Calculated properties

LAK ΔSCF on r²SCAN geometries predicts that an In atom (neighbours O at 2.09, 2.16, 2.16, 2.18, 2.18 and 2.52 Å; nearest metal Ga at 3.06 Å) in amorphous InGaZnO4 of low density (5.53 g/cm³) (defect-free, quenched sample 6) (remark: not checked against measurements; a learned potential made the glass) has an In 3d core-level shift (CLS) from the mean In binding energy in the pristine film of -0.04 eV.